- Pd$_{7}$Cu$_{2}$ (C2/m): r2SCAN meta-GGA Debye temperature from elastic constants 293.1 K
- FePt$_{2}$Au(11$\bar{2}$0) (R$\bar{3}$m), d$_{slab}$ = 6.9 Å: HSE06 hybrid DFT magnetic moment per atom 1.02 μB/atom
- CsNaPtAs$_{2}$ (Cmcm): r²SCAN+D3(BJ) computed E$_{g}$^dir 1.089 eV
- TiW$_{2}$ (Fd$\bar{3}$m), Ti-site Hf, substituted fraction x = 1/8: DFT (PBEsol) ΔE$_{sub}$ -0.60 eV
- Hf$_{2}$CrB$_{6}$(10$\bar{1}$0) (P6/mmm), d$_{slab}$ = 18.4 Å: HSE06 hybrid DFT magnetic moment per atom 0.24 μB/atom
- HfTi$_{2}$V$_{2}$N$_{5}$(110) (I4/mmm), d$_{slab}$ = 8.5 Å: HSE06 hybrid DFT (remark: doubtful: it includes the strain energy of another functional's geometry) surface energy γ 1.16 J/m^2
- V$_{2}$AgGa (P2$_{1}$/m): r2SCAN meta-GGA density of states N(E) averaged over approximately E$_{F}$ ± 0.4 eV 0.688 states/eV per atom, Voigt–Reuss–Hill shear modulus 56.79 GPa, Hill Young's modulus E$_{H}$ 150.1 GPa, ν (Hill average) 0.322, longitudinal acoustic velocity (polycrystalline average) 5.240 km s⁻¹, polycrystalline shear wave velocity 2.687 km s⁻¹
- Ti$_{4}$AuZn (P4/mmm), Ti-site Nb (next to 8 Ti and 4 Zn), substituted fraction x = 1/16: r²SCAN+SOC ΔE$_{sub}$ 0.42 eV
- KIn$_{5}$S$_{8}$ (C2/m), neutral In vacancy defect (site 3 of 3), 28-site supercell: MS1 (remark: doubtful: the cell, or its vacuum, may be too small for this result) largest local spin magnetic moment μ$_{spin}$ 0.293 μB
- GeSi4C (Imm2), neutral C vacancy, 30-atom cell: GFN1-xTB (tight binding) density of states N(E) averaged over approximately E$_{F}$ ± 0.4 eV 0.224 states/eV per atom
- MgZrGa$_{2}$ (P4/mmm), neutral interstitial N, pure-element reservoirs, 32-atom supercell: r²SCAN+SOC defect formation energy -0.32 eV
- Ag$_{7}$Al$_{3}$(110) (Pmm2), d$_{slab}$ = 4.7 Å: DFT-LDA (remark: doubtful: it includes the strain energy of another functional's geometry) surface energy γ 1.16 J/m^2
- WMoCr(11$\bar{2}$0) (P3m1), d$_{slab}$ = 6.5 Å: r2SCAN meta-GGA (remark: doubtful) density of states N(E) averaged over approximately E$_{F}$ ± 0.2 eV 0.909 states/eV per atom
- La12Y3Sc (P4/mmm), neutral La interstitial, 32-atom cell, from the pure elements: DFT (PBEsol) defect formation energy 1.63 eV
- SrAgSbSe3 (P21/m): DFT (PBEsol) (remark: doubtful) average high-frequency dielectric constant 11.58, direction-averaged n(0) 3.402
- Hf$_{2}$IrSi$_{2}$, (100) surface slab, around 8 Å in thickness, indices relative to the ordered structure's axes: r2SCAN meta-GGA density of states N(E) averaged over approximately E$_{F}$ ± 0.2 eV 0.665 states/eV per atom
- InNbO3 (R-3), sheet, 4 layers: mBEEF valence band maximum below the vacuum level 4.43 eV
- K2AgCuTe2 (P-6m2), Ba substituting for K, 1 in 8: DFT (PBEsol) computed largest energy gap near the Fermi level 0.427 eV, computed energy of the lowest unoccupied state relative to the highest occupied state 0.000 eV
- FeWO$_{4}$Cl (P4/nmm): rVV10 (remark: not the ground state; doubtful) electron band mass 1.68 m_e
- TaRuCu$_{2}$(100) (I4/mmm), d$_{slab}$ = 7.3 Å: PET-MAD-S 1.6 (machine-learned potential) surface energy γ 2.46 J/m^2
- PbClI (P3m1), freestanding sheet, 4L: MS0 (remark: doubtful) valence band maximum below the vacuum level 6.28 eV
- MgO2 (Pa-3), Be substituting for O, 6.25% Be: HSE06 hybrid DFT lattice constant a 4.907 Å, mean separation between the doped site and its nearest neighbour (NN) 1.373 Å, per-atom volume change ΔV/V$_{0}$ 4.577 %
- MgCu4Sn-type MgYNi$_{4}$, neutral Mg vacancy defect, 24-site supercell: rVV10 density of states N(E) averaged over approximately E$_{F}$ ± 0.4 eV 0.944 states/eV per atom
- TaW$_{3}$(100) (Immm), d$_{slab}$ = 9.5 Å: r2SCAN meta-GGA work function Φ 4.19 eV
- HfTi$_{2}$C(100) (Cmmm), d$_{slab}$ = 11.4 Å: r2SCAN meta-GGA surface energy γ 1.98 J/m^2
- Zr$_{4}$WZn$_{3}$(110) (P4/mmm), d$_{slab}$ = 4.7 Å: DFT (PBEsol) density of states N(E) averaged over approximately E$_{F}$ ± 0.2 eV 1.094 states/eV per atom
- Cs$_{2}$AsF$_{5}$(100) (I4mm), d$_{slab}$ = 9.9 Å: r2SCAN meta-GGA surface energy γ 0.19 J/m^2
- MgZn$_{5}$STe$_{4}$Se (Pm): HSE06 hybrid DFT density ρ 4.989 g cm⁻³, avg. NN distance r$_{NN}$ 2.527 Å, lattice constant a 7.367 Å, length of lattice vector b 4.235 Å, unit-cell parameter c 10.38 Å, interaxial angle β in the conventional cell 90.32 deg
- Fr3FeF6 (Fm-3m): DFT (PBEsol) magnetic moment per atom 0.50 μB/atom
- CsZnAs (C2/m): PET-OMat-S (machine-learned potential) formation energy per atom -0.41 eV/atom
- ZrTi$_{2}$V$_{2}$N$_{5}$ (I4/mmm): DFT (PBEsol) cell volume per atom 9.6 Å³/atom
- open-framework silicon (Si24), Se substitutional (site 1 of 3), substituted fraction x = 1/36: DFT-LDA (remark: doubtful) net magnetic moment of the simulation cell (spin only) 0.000 μB